{"compound": "FeCo3Sb12", "space_group": "R-3", "method": "r2SCAN", "total DOS at the Fermi energy calculated with SOC [per eV per atom]": 0.006}